DFT results

compound  space group  functional  remark  result
NiRaBr6  R-3m  r²SCAN  without LO-TO splitting  top optical phonon 261 cm-1
BiRb2CsF6  R3  HSE  without LO-TO splitting  top optical phonon 424 cm-1
PdPtMg2  I4/mmm  PET-MAD-S 1.6 (machine-learned potential)  doubtful: it relaxed to a cell whose proportions differ from the given one's by over 8%  lowest optical phonon at the zone centre (negative if imaginary) 109.3 cm⁻¹
Zr3Cu2NiGa3  P-62m  GGA-PBEsol  without LO-TO splitting  top optical phonon 245 cm-1